crystal & symmetry & theory & calculated direct gap E$_{g}$,dir [eV] \\
\hline
Sc2ZnGeO6 & R3 & HISS+SOC & 6.459 \\